We ran PBE+D3(BJ) on monoclinic TaPtSe2Te2 in P2/m and found that its formation energy is -0.31 eV per atom.

Experiment gives ZnO (zincite, P63mc) a formation enthalpy of -348.28 kJ/mol, or -1.8048 eV/atom (298 K). When BCT-zinc oxide is calculated with MACE-MPA-0 (machine-learned potential), the formation energy is -1.54 eV per atom.

We ran PET-OMat-S (machine-learned potential) on trigonal SnGeSe4 in P-3m1 (remark: doubtful: it includes the strain energy of another functional's geometry) and found that its formation energy is -0.20 eV per atom.

We ran PBE on cubic Ti3SiGe4 in P-43m and found that its formation energy is 0.43 eV per atom.

When trigonal Pb6S5Se in P-3m1 is calculated with PBE, the formation energy is -0.56 eV per atom.

When trigonal NbWSTe3 in P3m1 is calculated with vdW-DF-cx, the formation energy is -0.38 eV per atom.

When an atomically thin sheet of Sb2TaNbTe8 is calculated with PBEsol, the formation energy is -0.09 eV per atom.

When orthorhombic WMo3Se8 in Pmm2 is calculated with PET-OMat-S (machine-learned potential) (remark: doubtful: it includes the strain energy of another functional's geometry), the formation energy is -0.64 eV per atom.

We ran LDA on orthorhombic TlPbCl2Br in Pmma and found that its formation energy is -1.08 eV per atom.

When hexagonal titanium arsenide (TiAs) in P6_3/mmc is calculated with PBEsol (remark: doubtful: it includes the strain energy of another functional's geometry), the formation energy is -0.97 eV per atom.

We ran PBEsol on YRu2RhSi2 in Cmmm and found that its formation energy is -0.80 eV per atom.

When orthorhombic MgCdZn2S4 in Amm2 is calculated with SevenNet-l3i5 (machine-learned potential), the formation energy is -0.87 eV per atom.

When orthorhombic Zn3PSb in Pmm2 is calculated with PET-MAD-S 1.6 (machine-learned potential), the formation energy is -0.09 eV per atom.

When cubic IrFeCoSi in F-43m is calculated with MACE-MPA-0 (machine-learned potential), the formation energy is -0.31 eV per atom.

We ran vdW-DF on rhombohedral Li2TaNbO6 in R-3 and found that its formation energy is -2.86 eV per atom.

We ran PBEsol on monoclinic YAlTaNbO8 in P2 and found that its formation energy is -3.09 eV per atom.

When monoclinic Pt4GeSi3 in Pm is calculated with PBE (remark: doubtful: it includes the strain energy of another functional's geometry), the formation energy is -0.58 eV per atom.

We ran PBE on rhombohedral AlB4As5 in R3m (remark: doubtful: it includes the strain energy of another functional's geometry) and found that its formation energy is 0.05 eV per atom.

We ran PBE on hexagonal La5Sn3 in P6_3/mcm and found that its formation energy is -0.70 eV per atom.

When CaCu2O2 in I41/amd is calculated with LDA (remark: doubtful: it includes the strain energy of another functional's geometry), the formation energy is -1.58 eV per atom.

We ran PBEsol on orthorhombic MnNiF4 in Cmmm and found that its formation energy is -1.91 eV per atom.

When monoclinic CdSbSe3 in C2/m is calculated with PET-OMat-S (machine-learned potential) (remark: doubtful: it includes the strain energy of another functional's geometry), the formation energy is -0.18 eV per atom.

When cubic LaSnRuTiO6 in F-43m is calculated with AM05 (remark: doubtful: it includes the strain energy of another functional's geometry), the formation energy is -2.32 eV per atom.

We ran PBEsol on trigonal TiTaNb2N4 in P3m1 and found that its formation energy is -1.45 eV per atom.